Computed values

1. TiSSe, isolated sheet, in-plane uniaxial ε = +4%, ⊥ shortest lattice translation: DFT-LDA min. optical phonon freq. at Γ (imag. as negative) 140.3 1/cm
2. HfZrTiO6 (space group I4mm, #107): MACE-MPA-0 (machine-learned potential) min. optical phonon freq. at Γ (imag. as negative) -155.5 1/cm